| Compound | Symmetry | Functional | Magnitude of the largest Co magnetic moment within atomic spheres [μB] |
|---|---|---|---|
| LiCoCl3 | P21/m | hybrid DFT (HSE06) | 2.59 |